TPSS predicts that Ba<sub>2</sub>LaZrO<sub>6</sub> in C2/m, No. 12 (-1.6% strain applied along the [010] axis) has a computed VBM–CBM gap of 0.00 eV.